First-principles data

β-trigermanium tetranitride by Boltzmann equation in r2SCAN → Wigner coherence term as a fraction of the total lattice thermal conductivity at 300 K (r2SCAN, Boltzmann transport) 0.30 %, lattice thermal conductivity anisotropy ratio κ_max/κ_min at 300 K (BTE, r2SCAN) 2.72, κ_lat along the lowest-conductivity axis (T = 300 K, BTE, r²SCAN) 38.39 W/m·K, average phonon broadening relative to mode frequency at 300 K from the BTE with the r2SCAN functional 0.22 %, average κL at 300 K (BTE, r2SCAN) 60.35 W/m·K, direction-averaged κL (r2SCAN, 300 K, 20 nm grains) 13.5 W/m·K
perovskite YTiO3 [Pnma] by Boltzmann equation in r2SCAN+U (remark: without scattering by spins) → κL,max/κL,min at 300 K from the r²SCAN+U phonon BTE 1.09, κ_lat along the lowest-conductivity axis (T = 300 K, BTE, r²SCAN+U) 5.81 W/m·K, average lattice thermal conductivity at 300 K from the Boltzmann transport equation with r2SCAN+U 6.03 W/m·K, average lattice thermal conductivity at 300 K for a grain size of 50 nm (r2SCAN+U) 3.7 W/m·K
Sc2SiTe [I41/amd], temperature: 300 by HSE06 (remark: without scattering by electrons; metallic, and in good metals electrons carry most of the heat; the lattice part leaves out scattering by electrons, so may be too high) → largest eigenvalue of the κl tensor at 300 K (HSE06 + BTE) 12.78 W/m·K, mean phonon thermal conductivity κph at 300 K for isotopically pure material (Boltzmann transport, HSE06) 11.00 W/m·K, 300 K lattice thermal conductivity (LTC) along a from the Peierls–Boltzmann equation using HSE06 12.78 W/m·K, b-axis lattice thermal conductivity at 300 K (HSE06, phonon BTE) 12.78 W/m·K, component of the lattice thermal conductivity tensor along c at 300 K (DFT-HSE06, BTE) 6.57 W/m·K
La3S6Sn [Cm], carriers: holes by HSE06 → min[E_VB1(k) − E_VB2(k)] for the top two valence bands near the VBM (HSE06) 1.11 eV